Simulation summary

crystal  space group  system  expt.  functional  remark  result
orthorhombic AlGa5As6  C222  -  -  GGA-PBE  -  average electron effective mass 0.03 m_e
elemental chromium  -  film, in (111) orientation,, about 7 Å thick, with Mn for the outermost Cr  -  r2SCAN meta-GGA  doubtful  vacuum work function 4.0 eV
monoclinic SnZrTe4  P2/m  -  -  PBE+D3(BJ)  -  near-Fermi-level density of states (DOS, window half-width ≈ 0.2 eV) 0.459 states/eV per atom
ZnSiN2  P3m1  (11-20) surface, 10.7 Å film  -  GGA-PBE  -  ionization potential 5.0 eV
tetragonal AlBN2  P-4m2  -  -  GGA-PBE  -  maximum phonon frequency at Γ (simulation cell) 926.8 1/cm
orthorhombic ordered AlAs0.25Sb0.75  Amm2  Pb at the Al position (next to 4 Sb), 1 in 16  -  r2SCAN meta-GGA  -  lattice parameter a 4.330 angstrom; b 8.610 angstrom; c-axis lattice parameter 12.16 angstrom; ⟨dNN⟩ (dopant site, 4-fold coordination) 2.894 angstrom; relative variation of the volume per atom 1.956 %
trigonal InGa2Sb3  P3m1  Sn at the In position, 1 in 4  -  GGA-PBEsol  -  lattice parameter a 4.450 angstrom; c-axis lattice parameter 10.82 angstrom; ⟨dNN⟩ (dopant site, 4-fold coordination) 2.829 angstrom; relative variation of the volume per atom 1.059 %
wurtzite ZnS  P63mc  under -1% of biaxial strain in the (0001) plane  unstrained ZnS (2H, P63mc): band gap = 3.91 eV (2 K, gap at Gamma)  HSE06@PBE  -  computed widest band gap in the vicinity of the Fermi level 3.246 eV; computed E_LUMO − E_HOMO 3.246 eV
triclinic SiSSe  P1  P at the Se position (site 1 of 4), 25% P  -  PBE+D3  -  M_tot per cell 1 μ_B; largest atomic spin magnetic moment 0.179 μ_B
L12 AuAg3  -  (111) surface, 4.8 Å film  -  GGA-PBE  doubtful  near-Fermi-level density of states (DOS, window half-width ≈ 0.2 eV) 0.263 states/eV per atom
monoclinic YScSi2O7  C2  neutral Li in an interstitial position, 33-atom cell  -  r2SCAN meta-GGA  -  M_tot per cell 1 μ_B; largest atomic spin magnetic moment 0.357 μ_B
trigonal Ge3C  P3m1  (11-20) surface, 7.1 Å film  -  DFT-LDA  doubtful  near-Fermi-level density of states (DOS, window half-width ≈ 0.2 eV) 0.106 states/eV per atom